First-principles data

AlNi [Pm-3m], point defect Nb$_\text{Al}$ | PBEsol + defect scattering theory (remark: not checked against measurements) | Δρ$_{0}$/c in the dilute limit: 11.3 μΩ cm per at.%